Simulation summary

compound  system  functional  remark  ²⁷Al principal hyperfine constant A$_{ii}$ (smallest in magnitude) [MHz]  intermediate-magnitude principal value of the ²⁷Al hyperfine tensor [MHz]  largest-magnitude principal value of the ²⁷Al hyperfine tensor [MHz]
alpha-Al$_{2}$O$_{3}$  gallium-lanthanum pair (Ga$_\text{Al}$–La$_\text{Al}$), charge -1, spin 1/2, about C1 symmetry, nucleus: Al with 6 O at 1.84 to 1.98 Å, 3.67 Å from the atom with the most spin  hybrid DFT (HSE06)  this charge is never the stable one; the isotropic part lacks core polarization  6.83  7.22  8.11